Computed values

We ran r²SCAN on RhGeTe [Pbca] and found that its density of states effective mass for electrons is 0.59 m0, its effective conduction band density of states (300 K) is 1.2e+19 cm⁻³, its ΔE to next CB is 0.24 eV, its effective mass of a hole (m*_h) is 0.51 m0, its m*_DOS,h is 1.8 m0 and its effective DOS N_v (T = 300 K) is 6.2e+19 cm⁻³.
When AgInSbSe4 [Imma] is calculated with r2SCAN+rVV10, the Ag 4d contribution to N(E_F) in states per eV per Ag atom is 0.11, the In 5s contribution to N(E_F) in states per eV per In atom is 0.006, the In 5p contribution to N(E_F) in states per eV per In atom is 0.014, the Sb 5s contribution to N(E_F) in states per eV per Sb atom is 0.48, the Sb 5p contribution to N(E_F) in states per eV per Sb atom is 0.034 and the Se 4p contribution to N(E_F) in states per eV per Se atom is 0.45.
We ran r²SCAN on Cs2Na3H5 [C2/m] and found that its average volume per atom is 21.5 Å³ per atom.
We ran r²SCAN on monoclinic Cu2(SeO3)2·H2O [P21/c] and found that its energy above the convex hull is 1 meV atom⁻¹, its cohesion energy is 3.73 eV per atom and its ρ is 4.29 g cm⁻³.
When tetragonal NbPd14Sb [P4/mmm] is calculated with r²SCAN, the number of 5p electrons per antimony atom in filled states is 3.1 and the occupied Sb 5p band center relative to the Fermi level is -5.03 eV.
When monoclinic Cu2Te3Zn [Cc] is calculated with r2SCAN+rVV10, the ΔH_f is -0.17 eV per atom.
When orthorhombic MgPtTe2 [Immm] is calculated with r2SCAN+rVV10, the plasma frequency ω_p is 1.53 eV, the RMS Fermi velocity is 4.58 ×10⁵ m/s, the product of electrical resistivity ρ and carrier mean free path λ is 101 ×10⁻¹⁶ Ω m², the minimum plasma frequency is 1.03 eV, the plasma frequency along the direction where it is highest is 1.84 eV and the figure of merit ρλ along the optimal transport axis is 73.0 ×10⁻¹⁶ Ω m².
When rhombohedral BaZnO2 (barium zinc oxide) [R-3m] is calculated with r²SCAN, the density of states effective mass for electrons is 0.59 m0, the effective conduction band density of states (300 K) is 1.2e+19 cm⁻³, the ΔE to next CB is 4.09 eV, the effective mass of a hole (m*_h) is 1.8 m0, the m*_DOS,h is 4.8 m0 and the effective DOS N_v (T = 300 K) is 2.6e+20 cm⁻³.